Calculated properties

r²SCAN+rVV10 run on cubic Cu(111)/trigonal HfTe2(0001) finished: work of separation = 1.05 J/m², shortest distance across = 2.54 Å, contact potential = -0.0773 eV
r2SCAN run on HoPtAl in Pnma finished: energy given off on taking up solid Mg = 0.00 eV per Mg atom, mass that the first step takes up as Mg = 0.0 %
HSE06 + spin-orbit coupling run on junction between ZnO and MgZnO (37.5% Mg) on Cd0.24Zn0.76O(10−10) (remark: this method failed a lab check: barrier for holes) finished: hole barrier from the first layer into the second = 0.278 eV
r²SCAN+rVV10 run on cubic Au(110)/hexagonal SrIn2P2(10-10) finished: shortest distance across = 2.55 Å, interface dipole = 1.57 eV
r²SCAN+rVV10 with HSE06 band edges run on P-3m1 SnSe2(0001) on Pnma SrGd2O4(001) (remark: 4f levels left out) finished: valence offset (film less substrate) = 0.0940 eV, conduction offset (film less substrate) = -3.73 eV
r²SCAN+rVV10 run on tetragonal ZnSiAs2(110)/cubic LiZnP(110), lattice match 2 finished: work of separation = 1.55 J/m², shortest distance across = 2.30 Å, interface dipole = 1.05 eV
r²SCAN+rVV10 with HSE06 band edges run on R-3c GaF3(0001) on R-3c TeO3(0001), fit 3 finished: valence offset (film less substrate) = -1.95 eV, conduction offset (film less substrate) = 2.67 eV
r²SCAN with HSE06 band edges run on amorphous HfO2/CrMo interface (remark: a learned potential made the glass; doubtful) finished: hole barrier = 4.00 eV
r²SCAN+rVV10 with HSE06 band edges run on rhombohedral AlF3(0001)/rhombohedral Al2O3(0001), lattice match 2 finished: valence offset (film less substrate) = -4.72 eV, conduction offset (film less substrate) = -2.17 eV
r²SCAN+rVV10 with HSE06 band edges run on cubic Cu(110)/tetragonal PbF4(001), lattice match 2 (remark: this method failed a lab check: a barrier's change between two metals on one substrate) finished: electron barrier = -0.111 eV, hole barrier = 3.87 eV
r²SCAN+rVV10 run on tetragonal Ti5Se4(100)/cubic SiGe(110) finished: shortest distance across = 2.39 Å, interface dipole = -1.49 eV
r2SCAN run on CaCdHf2O6 in R-3 finished: formation energy = -3.19 eV/atom
r²SCAN+rVV10 with HSE06 band edges run on PtS2/GaS heterobilayer finished: electron barrier from the lower sheet into the upper = -0.726 eV
HSE06 + spin-orbit coupling run on In0.5Ga0.5As0.5P0.5/Al0.375Ga0.625As on GaAs(001) finished: electron barrier from the first layer into the second = 0.392 eV, hole barrier from the first layer into the second = 0.101 eV, calculated first layer's gap = 1.32 eV, calculated second layer's gap = 1.81 eV
r²SCAN+rVV10 with HSE06 band edges run on cubic CuS2(100)/cubic BeS(110) (remark: this method failed a lab check: a barrier's change between two metals on one substrate) finished: electron barrier = 2.72 eV, hole barrier = 1.36 eV
r2SCAN run on TaOs4Al3 in I4/mmm finished: net magnetic moment = 0.00 μB/atom
r²SCAN+rVV10 with HSE06 band edges run on orthorhombic BaZnOS(010)/cubic KMgF3(100) finished: valence offset (film less substrate) = 3.51 eV, conduction offset (film less substrate) = -2.91 eV
r²SCAN+rVV10 with HSE06 band edges run on R-3m Bi2Te3(0001) on R-3 Zn2SiO4(21-31) finished: valence offset (film less substrate) = 1.98 eV, conduction offset (film less substrate) = -2.61 eV
r²SCAN+rVV10 run on hexagonal Ta5N6(10-10)/cubic In2O3(100) finished: shortest distance across = 1.94 Å
r²SCAN+rVV10 run on hexagonal PdTe(10-10)/cubic ZnGa2O4(110) (remark: this method failed a lab check: work of separation) finished: work of separation = 0.903 J/m²
r²SCAN+rVV10 with HSE06 band edges run on cubic KBr(100)/orthorhombic BaSiN2(010) finished: valence offset (film less substrate) = -2.90 eV, conduction offset (film less substrate) = -1.52 eV
HSE06 + spin-orbit coupling run on junction between InGaAs (68.75% In) and Al0.8125Ga0.1875As0.375Sb0.625 on In0.75Al0.25As(001) finished: electron barrier from the first layer into the second = 1.14 eV, hole barrier from the first layer into the second = -0.0900 eV, calculated first layer's gap = 0.405 eV, calculated second layer's gap = 1.46 eV
r²SCAN+rVV10 run on hexagonal C(0001)/cubic KH(100) finished: shortest distance across = 3.38 Å, interface dipole = 0.456 eV
r²SCAN+rVV10 run on cubic NaCl(100)/monoclinic Ca3WO6(001) finished: work of separation = 0.972 J/m², shortest distance across = 2.25 Å, interface dipole = 0.517 eV